PBEsol+DMFT predicts that Fe7Al2 (space group #164) (+3.6% biaxial strain parallel to (0001)) has a maximum long-time d-shell magnetic moment in the paramagnetic phase of 2.386 μ_B and a maximum instantaneous local moment of a d shell of 2.658 μ_B.